Simulation summary

When interstitial N in 4H-SiC (P63mc) (in its lowest form at each charge) is calculated with HSE06 (remark: not checked against measurements), the lowest principal value of the elastic dipole (positive if it expands the crystal) (charge -1, Fermi level at the valence band top) is 5.8 eV, the middle principal value of the elastic dipole (positive if it expands the crystal) (charge -1, Fermi level at the valence band top) is 6.2 eV and the highest principal value of the elastic dipole (positive if it expands the crystal) (charge -1, Fermi level at the valence band top) is 33.9 eV.
We ran HSE06 on a complex of a F atom occupying an O lattice site and a F atom occupying an O lattice site in polar orthorhombic HfO2 (Pca21, #29) (ground-state structure at each charge state q) (remark: not checked against measurements) and found that its lowest principal value of the elastic dipole (positive if it expands the crystal) (charge 0) is -0.8 eV, its middle principal value of the elastic dipole (positive if it expands the crystal) (charge 0) is 3.0 eV and its highest principal value of the elastic dipole (positive if it expands the crystal) (charge 0) is 7.1 eV.